Calculated properties

| formula | functional | result |
|---|---|---|
| the gas-phase reaction Pb(NEtMe)4 → Pb(NHMe)(NEtMe)3 + C2H4 | PBE0-D3(BJ) | magnitude of the transition state's imaginary frequency 1339 cm-1; C-H distance in the transition state (breaking bond) 1.626 Å; N-C distance in the transition state (breaking bond) 1.528 Å; N-H distance in the transition state (forming bond) 1.178 Å |
| the gas-phase reaction ZrBr4 + NH3 → ZrBr3(NH2) + HBr | PBE0-D3(BJ) | magnitude of the transition state's imaginary frequency 114 cm-1; N-H distance in the transition state (breaking bond) 1.641 Å; Zr-Br distance in the transition state (breaking bond) 3.488 Å; Br-H distance in the transition state (forming bond) 1.515 Å; Zr-N distance in the transition state (forming bond) 2.057 Å |
| gas-phase reaction Si(nPr)Cl3 + NH3 → Si(nPr)Cl2(NH2) + HCl | PBE0-D3(BJ) | magnitude of the transition state's imaginary frequency 146 cm-1; N-H distance in the transition state (breaking bond) 1.080 Å; Si-Cl distance in the transition state (breaking bond) 2.891 Å; Cl-H distance in the transition state (forming bond) 1.856 Å; Si-N distance in the transition state (forming bond) 1.850 Å |
| gas-phase reaction BMe3 + H2O → BMe2(OH) + CH4 | PBE0-D3(BJ) | magnitude of the transition state's imaginary frequency 1308 cm-1; O-H distance in the transition state (breaking bond) 1.231 Å; B-C distance in the transition state (breaking bond) 1.807 Å; C-H distance in the transition state (forming bond) 1.384 Å; B-O distance in the transition state (forming bond) 1.608 Å |